DFT results

Al4 B1 P5 (space group I-4m2, no. 119) by LAK → volume 18.9 Å³ per atom
MgCdSSe (space group R3m), -1.5% uniaxial strain along [0001] by r2SCAN → volume 25.6 Å³ per atom